We ran MACE-MPA-0 (machine-learned potential) on barium magnesium iridium oxide (BaMgIrO$_{4}$) (space group No. 107) (remark: without LO-TO splitting) and found that its highest optical phonon frequency at Γ is 644 cm-1. We ran MACE-MPA-0+D3(BJ) (machine-learned potential) on tetragonal bismuthyl bromide (space group No. 129) (remark: without LO-TO splitting) and found that its highest optical phonon frequency at Γ is 472 cm-1. When InVCGe (space group No. 160) is calculated with PET-OMat-S (machine-learned potential) (remark: without LO-TO splitting), the highest optical phonon frequency at Γ is 777 cm-1. When CoCdSb2S2 (space group Pm) is calculated with PET-OMat-S (machine-learned potential) (remark: without LO-TO splitting), the highest optical phonon frequency at Γ is 280 cm-1. We ran PBEsol on RbAsF$_{6}$ (rubidium hexafluoroarsenate(V)) (space group No. 148) (remark: without LO-TO splitting) and found that its highest optical phonon frequency at Γ is 662 cm-1. We ran LDA on rock-salt TiC (space group Fm-3m) (at 8 GPa) (remark: without LO-TO splitting) and found that its highest optical phonon frequency at Γ is 580 cm-1. When ordered Mg$_{0.25}$Cd$_{0.25}$Zn$_{0.5}$O (space group No. 38) is calculated with PBEsol (remark: without LO-TO splitting), the highest optical phonon frequency at Γ is 575 cm-1. We ran PBE on the La-Sn compound La$_{3}$Sn (space group No. 221) (remark: without LO-TO splitting) and found that its highest optical phonon frequency at Γ is 103 cm-1.